DFT results

Crystal; Symmetry; System; Functional; Remark; Result
Al1 As2 B1; I212121, #24; neutral As vacancy (V_As) (site 3 of 3), supercell of 32 atoms; PBEsol+D3; -; "calculated largest gap near E_F 0.524 eV; calculated HOMO-LUMO energy gap ΔE_HL 0.000 eV"
Mo1 Se1 Te1; P-6m2, #187; As-for-Se substitution (As_Se), sublattice concentration 1/8; PBE; doubtful: it includes the strain energy of another functional's geometry; substitutional energy 1.21 eV